Calculated properties

HfTaNb (P3m1), neutral Nb vacancy, 27-atom cell
functional: r2SCAN+SOC
electronic DOS in a window of about ±0.4 eV centered on the Fermi energy: 1.180 states/eV per atom

Nb₃WMo₆ (P2₁/m)
functional: hybrid DFT (HSE06)
electronic DOS in a window of about ±0.4 eV centered on the Fermi energy: 0.420 states/eV per atom